Simulation summary

hafnium zirconium titanium nitride (Hf₃ZrTi₂N₆) (No. 2); DFT-PBEsol (remark: doubtful: it relaxed to a cell whose proportions differ from the given one's by over 8%); atomic volume 10.8 Å³/atom
intermetallic Ta₂MoCo₉ (No. 160), -0.8% (0001) biaxial strain; MACE-MPA-0 (machine-learned potential); atomic volume 11.8 Å³/atom